Calculated properties

Q: What does SevenNet-l3i5 (machine-learned potential) give for In2CdSrGe (I4mm) (remark: doubtful: it relaxed to a cell whose proportions differ from the given one's by over 8%)?
A: The incompressibility is 34 GPa.

Q: What does PET-MAD-S 1.6+D3(BJ) (machine-learned potential) give for Al3NP2 (P3m1)?
A: The incompressibility is 100 GPa.

Q: What does GGA-PBEsol give for Sn2GeSi (P-4m2)?
A: The incompressibility is 56 GPa.

Task: estimate the GGA-PBEsol result for GaSc3O (P63/mmc).
Answer: incompressibility 97 GPa

Task: estimate the GGA-PBEsol result for ZnCu2SiO4 (C2/m).
Answer: incompressibility 162 GPa

Q: What does PET-MAD-S 1.6 (machine-learned potential) give for GaB2NSb2 (P3m1)?
A: The incompressibility is 102 GPa.

Q: What does HSE give for Ir2CaSrSi2 (P4mm)?
A: The incompressibility is 51 GPa.

Task: estimate the SevenNet-l3i5 (machine-learned potential) result for Nb2Pd3O8 (P-1).
Answer: incompressibility 62 GPa